Simulation summary

We ran HISS on the (11-20) surface of hexagonal CaHgO2 (P63/mmc) (8.9 Å film) and found that its calculated energy band gap is 4.28 eV.
We ran DFT-PBEsol on the (10-10) surface of PdAuIn2 (P-3m1) (3.6 Å film) and found that its calculated energy band gap is 0.00 eV.
We ran DFT-PBEsol on the (001) surface of monoclinic Ta5Mo2 (C2/m) (7.2 Å film) and found that its calculated energy band gap is 0.00 eV.
We ran DFT-PBEsol on Cd4TeSe2S (Cm) and found that its calculated energy band gap is 0.47 eV.
When tetragonal Cd2GeTe4 (I-42m) is calculated with r²SCAN+rVV10, the calculated energy band gap is 1.44 eV.
We ran sX-LDA on a sheet of WSTe (Pm) (1 layer) and found that its calculated energy band gap is 1.40 eV.
When the (001) surface of cubic HfS2 (Fd-3m) (12.8 Å film) is calculated with DFT-HSE06, the calculated energy band gap is 1.53 eV. As measured, bulk HfS2 (C6) has a band gap of 1.96 eV (indirect).
We ran DFT-HSE06 on beta-LiAlH4 and found that its calculated energy band gap is 5.04 eV.
When the (110) surface of tetragonal AgCu9 (P4/m) (12.2 Å film) is calculated with PBEsol+D3, the calculated energy band gap is 0.00 eV.
When the (110) surface of BaInP (P4/nmm) (9.6 Å film) is calculated with HSEsol+SOC, the calculated energy band gap is 0.00 eV.
We ran DFT-HSE06 on the (110) surface of tetragonal ordered Sr0.5Ca2.5Mg2 (P4/mmm) (11.1 Å film) and found that its calculated energy band gap is 0.00 eV.
When monoclinic Mg2ZrTiO6 (P21/c) is calculated with DFT-HSE06, the calculated energy band gap is 4.59 eV.